According to r2SCAN, the point defect Na(In) in ordered In0.25Al0.75As in P-43m (alloy with an ordered atomic arrangement) (remark: the spin is unsure) has a N_unpaired (q = 0) of 2, a N_unpaired (q = -1) of 1, a N_unpaired (q = -2) of 0.0 and a Na site-projected magnetic moment inside the PAW augmentation sphere, defect charge 0 of 0.02 μ_B.

At the r2SCAN level, the point defect Co(Sc) in cubic O3Sc2 in Ia-3 (Wyckoff 8a site, 6-fold coordinated by O, mean neighbour distance 2.12 Å) shows a N_unpaired (q = +2) of 2, a N_unpaired (q = +1) of 1, a N_unpaired (q = -1) of 3, a N_unpaired (q = -2) of 2, a Co site-projected magnetic moment inside the PAW augmentation sphere, defect charge +2 of 1.52 μ_B and a Co site-projected magnetic moment inside the PAW augmentation sphere, defect charge +1 of 1.01 μ_B.

At the r2SCAN level, the point defect Si(O) in argutite (GeO2) shows a N_unpaired (q = +6) of 0.0.

At the r2SCAN level, the point defect Re(Hf) in HfO4Si in I4_1/amd (remark: the spin is unsure) shows a N_unpaired (q = -3) of 0.0, a Re site-projected magnetic moment inside the PAW augmentation sphere, defect charge +2 of 0.78 μ_B, a Re site-projected magnetic moment inside the PAW augmentation sphere, defect charge +1 of 1.64 μ_B, a Re site-projected magnetic moment inside the PAW augmentation sphere, defect charge 0 of 2.53 μ_B, a Re site-projected magnetic moment inside the PAW augmentation sphere, defect charge -1 of 3.41 μ_B and a Re site-projected magnetic moment inside the PAW augmentation sphere, defect charge -2 of 0.95 μ_B.